Relaxed structures from a DFT study of H2 adsorbed on Si(111), with one CH3 on each top Si atom

They can include metastable forms and reference structures, such as a clean host or a free molecule. Learned potentials proposed many of the starting structures, and made any amorphous part.

A slab (C9H38Si54), relaxed in r2SCAN+rVV10 with the first 27 atoms held:
101
Lattice="11.531 0 0 -5.7655 9.9862 0 0 0 28" pbc="T T F"
H 1.919 1.111 5
H 5.762 1.111 5
H 9.606 1.111 5
H -0.003 4.44 5
H 3.841 4.44 5
H 7.684 4.44 5
H -1.925 7.769 5
H 1.919 7.769 5
H 5.762 7.769 5
Si 1.922 1.11 6.495
Si 5.766 1.11 6.495
Si 9.609 1.11 6.495
Si 0 4.438 6.495
Si 3.844 4.438 6.495
Si 7.687 4.438 6.495
Si -1.922 7.767 6.495
Si 1.922 7.767 6.495
Si 5.766 7.767 6.495
Si 0 0 7.28
Si 3.844 0 7.28
Si 7.687 0 7.28
Si -1.922 3.329 7.28
Si 1.922 3.329 7.28
Si 5.766 3.329 7.28
Si -3.844 6.657 7.28
Si 0 6.657 7.28
Si 3.844 6.657 7.28
Si 0 0.001 9.629
Si 3.843 0.001 9.629
Si 7.687 0.001 9.629
Si -1.922 3.329 9.629
Si 1.921 3.329 9.629
Si 5.765 3.329 9.629
Si -3.844 6.658 9.629
Si 0 6.658 9.629
Si 3.843 6.658 9.629
Si 0 2.219 10.414
Si 3.844 2.219 10.414
Si 7.687 2.219 10.414
Si -1.922 5.548 10.414
Si 1.922 5.548 10.414
Si 5.766 5.548 10.414
Si -3.844 8.877 10.414
Si 0 8.877 10.414
Si 3.844 8.877 10.413
Si 0 2.219 12.764
Si 3.843 2.219 12.764
Si 7.687 2.219 12.764
Si -1.922 5.547 12.764
Si 1.921 5.547 12.764
Si 5.765 5.547 12.764
Si -3.844 8.876 12.764
Si 0 8.876 12.764
Si 3.843 8.876 12.763
Si 1.922 1.109 13.555
Si 5.766 1.109 13.555
Si 9.609 1.109 13.554
Si 0 4.438 13.555
Si 3.844 4.438 13.555
Si 7.688 4.438 13.554
Si -1.921 7.766 13.554
Si 1.922 7.766 13.553
Si 5.766 7.766 13.554
C 1.923 1.11 15.461
C 5.768 1.111 15.461
C 9.611 1.11 15.46
C 0.002 4.44 15.461
C 3.845 4.44 15.46
C 7.69 4.439 15.46
C -1.919 7.768 15.46
C 1.925 7.774 15.459
C 5.766 7.767 15.46
H 6.174 2.046 15.849
H 10.022 2.043 15.85
H 0.411 5.375 15.849
H 4.25 5.376 15.849
H 8.097 5.374 15.849
H 4.753 7.651 15.849
H -1.513 8.703 15.849
H 2.331 8.712 15.841
H 6.169 8.703 15.85
H 2.529 0.291 15.851
H 6.374 0.292 15.852
H 10.214 0.289 15.851
H 0.911 0.995 15.852
H 4.755 0.996 15.852
H 8.599 0.999 15.853
H 2.33 2.045 15.851
H 0.608 3.621 15.852
H 4.452 3.622 15.852
H 8.296 3.62 15.851
H -1.01 4.327 15.853
H 2.832 4.325 15.851
H 6.678 4.324 15.852
H -1.312 6.949 15.851
H 6.373 6.949 15.851
H 2.535 6.96 15.855
H -2.931 7.653 15.852
H 0.914 7.659 15.853
H 3.474 8.793 18.319
H 4.198 8.686 18.443

A slab (C9H38Si54), relaxed in r2SCAN+rVV10 with the first 27 atoms held:
101
Lattice="11.531 0 0 -5.7655 9.9862 0 0 0 28" pbc="T T F"
H 1.919 1.111 5
H 5.762 1.111 5
H 9.606 1.111 5
H -0.003 4.44 5
H 3.841 4.44 5
H 7.684 4.44 5
H -1.925 7.769 5
H 1.919 7.769 5
H 5.762 7.769 5
Si 1.922 1.11 6.495
Si 5.766 1.11 6.495
Si 9.609 1.11 6.495
Si 0 4.438 6.495
Si 3.844 4.438 6.495
Si 7.687 4.438 6.495
Si -1.922 7.767 6.495
Si 1.922 7.767 6.495
Si 5.766 7.767 6.495
Si 0 0 7.28
Si 3.844 0 7.28
Si 7.687 0 7.28
Si -1.922 3.329 7.28
Si 1.922 3.329 7.28
Si 5.766 3.329 7.28
Si -3.844 6.657 7.28
Si 0 6.657 7.28
Si 3.844 6.657 7.28
Si -0.001 0.001 9.628
Si 3.843 0.001 9.629
Si 7.686 0.001 9.629
Si -1.923 3.329 9.629
Si 1.921 3.329 9.629
Si 5.765 3.329 9.628
Si -3.844 6.658 9.628
Si -0.001 6.658 9.629
Si 3.843 6.658 9.628
Si 0 2.22 10.414
Si 3.844 2.22 10.414
Si 7.687 2.22 10.414
Si -1.922 5.548 10.414
Si 1.921 5.548 10.414
Si 5.765 5.548 10.413
Si -3.844 8.877 10.414
Si 0 8.877 10.414
Si 3.843 8.877 10.413
Si -0.001 2.219 12.763
Si 3.843 2.219 12.763
Si 7.686 2.219 12.764
Si -1.923 5.548 12.764
Si 1.921 5.548 12.763
Si 5.765 5.548 12.763
Si -3.845 8.877 12.763
Si -0.001 8.877 12.764
Si 3.842 8.877 12.763
Si 1.922 1.11 13.554
Si 5.765 1.109 13.554
Si 9.609 1.109 13.554
Si 0 4.438 13.554
Si 3.844 4.438 13.554
Si 7.687 4.438 13.554
Si -1.922 7.767 13.555
Si 1.921 7.767 13.554
Si 5.765 7.767 13.553
C 1.924 1.113 15.46
C 5.766 1.111 15.46
C 9.61 1.111 15.46
C 0.001 4.44 15.46
C 3.846 4.444 15.46
C 7.684 4.44 15.46
C -1.922 7.768 15.461
C 1.923 7.768 15.46
C 5.766 7.769 15.458
H 2.332 2.048 15.848
H 6.171 2.047 15.85
H 10.016 2.047 15.849
H 6.67 4.323 15.847
H 0.407 5.375 15.849
H 4.254 5.38 15.844
H 6.371 6.949 15.849
H 2.33 8.702 15.849
H 6.174 8.703 15.848
H 2.53 0.293 15.851
H 6.373 0.293 15.852
H 10.217 0.293 15.851
H 0.912 0.999 15.852
H 4.754 0.995 15.851
H 8.598 0.996 15.851
H 0.608 3.621 15.851
H 4.454 3.628 15.854
H 8.291 3.623 15.854
H -1.011 4.324 15.851
H 2.834 4.331 15.853
H 8.086 5.377 15.85
H -1.315 6.949 15.851
H 2.529 6.948 15.85
H -2.934 7.654 15.852
H 0.911 7.653 15.852
H 4.754 7.654 15.851
H -1.515 8.703 15.85
H 6.138 5.437 18.326
H 5.451 5.703 18.416

A slab (C9H38Si54), relaxed in r2SCAN+rVV10 with the first 27 atoms held:
101
Lattice="11.531 0 0 -5.7655 9.9862 0 0 0 28" pbc="T T F"
H 1.919 1.111 5
H 5.762 1.111 5
H 9.606 1.111 5
H -0.003 4.44 5
H 3.841 4.44 5
H 7.684 4.44 5
H -1.925 7.769 5
H 1.919 7.769 5
H 5.762 7.769 5
Si 1.922 1.11 6.495
Si 5.766 1.11 6.495
Si 9.609 1.11 6.495
Si 0 4.438 6.495
Si 3.844 4.438 6.495
Si 7.687 4.438 6.495
Si -1.922 7.767 6.495
Si 1.922 7.767 6.495
Si 5.766 7.767 6.495
Si 0 0 7.28
Si 3.844 0 7.28
Si 7.687 0 7.28
Si -1.922 3.329 7.28
Si 1.922 3.329 7.28
Si 5.766 3.329 7.28
Si -3.844 6.657 7.28
Si 0 6.657 7.28
Si 3.844 6.657 7.28
Si -0.001 0 9.629
Si 3.843 0 9.629
Si 7.687 0 9.629
Si -1.922 3.329 9.629
Si 1.921 3.329 9.629
Si 5.765 3.329 9.629
Si -3.844 6.658 9.629
Si -0.001 6.658 9.629
Si 3.843 6.658 9.628
Si 0 2.219 10.414
Si 3.844 2.219 10.414
Si 7.687 2.219 10.414
Si -1.922 5.548 10.414
Si 1.922 5.548 10.414
Si 5.766 5.548 10.413
Si -3.844 8.877 10.414
Si 0 8.877 10.414
Si 3.844 8.877 10.414
Si 0 2.219 12.764
Si 3.843 2.218 12.764
Si 7.687 2.219 12.764
Si -1.922 5.547 12.764
Si 1.921 5.547 12.763
Si 5.765 5.547 12.762
Si -3.844 8.876 12.764
Si 0 8.876 12.764
Si 3.843 8.876 12.764
Si 1.922 1.109 13.555
Si 5.766 1.109 13.555
Si 9.609 1.109 13.555
Si 0 4.437 13.555
Si 3.844 4.437 13.553
Si 7.687 4.438 13.554
Si -1.922 7.766 13.555
Si 1.922 7.766 13.555
Si 5.765 7.766 13.554
C 1.924 1.11 15.461
C 5.766 1.111 15.461
C 9.611 1.11 15.461
C 0.003 4.44 15.461
C 3.848 4.445 15.459
C 7.685 4.439 15.46
C -1.92 7.768 15.461
C 1.924 7.768 15.461
C 5.769 7.764 15.46
H 2.333 2.045 15.85
H 6.672 4.316 15.848
H 0.41 5.375 15.849
H 4.247 5.387 15.839
H 6.381 6.948 15.847
H 2.332 8.703 15.85
H 2.53 0.29 15.851
H 6.372 0.291 15.852
H 10.217 0.291 15.852
H 0.912 0.997 15.853
H 4.754 0.997 15.852
H 8.598 0.996 15.852
H 6.174 2.045 15.851
H 10.018 2.045 15.85
H 0.61 3.621 15.851
H 4.463 3.635 15.853
H 8.295 3.624 15.853
H -1.009 4.325 15.853
H 2.838 4.325 15.854
H 8.084 5.376 15.852
H -1.313 6.948 15.851
H 2.529 6.949 15.853
H 4.758 7.643 15.854
H -2.932 7.653 15.853
H 0.911 7.655 15.853
H -1.512 8.702 15.85
H 6.171 8.7 15.852
H 5.607 5.518 18.115
H 5.75 5.512 18.843

A slab (C9H38Si54), relaxed in r2SCAN+rVV10 with the first 27 atoms held:
101
Lattice="11.531 0 0 -5.7655 9.9862 0 0 0 28" pbc="T T F"
H 1.919 1.111 5
H 5.762 1.111 5
H 9.606 1.111 5
H -0.003 4.44 5
H 3.841 4.44 5
H 7.684 4.44 5
H -1.925 7.769 5
H 1.919 7.769 5
H 5.762 7.769 5
Si 1.922 1.11 6.495
Si 5.766 1.11 6.495
Si 9.609 1.11 6.495
Si 0 4.438 6.495
Si 3.844 4.438 6.495
Si 7.687 4.438 6.495
Si -1.922 7.767 6.495
Si 1.922 7.767 6.495
Si 5.766 7.767 6.495
Si 0 0 7.28
Si 3.844 0 7.28
Si 7.687 0 7.28
Si -1.922 3.329 7.28
Si 1.922 3.329 7.28
Si 5.766 3.329 7.28
Si -3.844 6.657 7.28
Si 0 6.657 7.28
Si 3.844 6.657 7.28
Si -0.001 0.001 9.628
Si 3.843 0.001 9.629
Si 7.687 0.001 9.629
Si -1.923 3.329 9.629
Si 1.921 3.329 9.629
Si 5.765 3.329 9.629
Si -3.844 6.658 9.629
Si -0.001 6.658 9.629
Si 3.843 6.658 9.629
Si 0 2.219 10.414
Si 3.843 2.219 10.414
Si 7.687 2.219 10.415
Si -1.922 5.548 10.414
Si 1.922 5.548 10.414
Si 5.765 5.548 10.414
Si -3.844 8.877 10.414
Si -0.001 8.877 10.414
Si 3.844 8.877 10.413
Si -0.001 2.218 12.764
Si 3.843 2.219 12.765
Si 7.687 2.218 12.765
Si -1.923 5.547 12.764
Si 1.921 5.546 12.763
Si 5.765 5.547 12.764
Si -3.845 8.876 12.764
Si -0.002 8.876 12.763
Si 3.843 8.876 12.763
Si 1.921 1.109 13.555
Si 5.765 1.109 13.555
Si 9.609 1.108 13.556
Si -0.001 4.437 13.555
Si 3.843 4.438 13.555
Si 7.687 4.437 13.555
Si -1.922 7.766 13.554
Si 1.921 7.766 13.551
Si 5.765 7.766 13.555
C 1.921 1.11 15.461
C 5.765 1.112 15.461
C 9.611 1.108 15.462
C 0.002 4.44 15.461
C 3.844 4.442 15.461
C 7.689 4.439 15.461
C -1.92 7.768 15.461
C 1.925 7.776 15.456
C 5.767 7.769 15.461
H 6.171 2.048 15.849
H 0.409 5.375 15.849
H 4.251 5.378 15.849
H -1.514 8.704 15.849
H 2.327 8.716 15.836
H 2.527 0.291 15.853
H 6.372 0.294 15.854
H 10.214 0.285 15.852
H 0.909 0.996 15.852
H 4.753 0.997 15.852
H 8.599 0.997 15.855
H 2.328 2.045 15.851
H 10.023 2.04 15.852
H 0.608 3.621 15.852
H 4.45 3.624 15.854
H 8.296 3.619 15.851
H -1.01 4.326 15.853
H 2.832 4.328 15.852
H 6.677 4.324 15.853
H 8.097 5.373 15.85
H 6.371 6.949 15.852
H -1.313 6.95 15.851
H 2.539 6.964 15.851
H -2.932 7.653 15.852
H 0.915 7.656 15.852
H 4.755 7.657 15.853
H 6.175 8.703 15.85
H 3.295 8.474 18.251
H 3.852 8.867 18.544
